Formula & Space group & Method & Mean atomic volume [Å^3/atom] \\
\hline
Zr$_{2}$TaVGe$_{2}$ & Immm, #71 & DFT-r2SCAN & 17.7 \\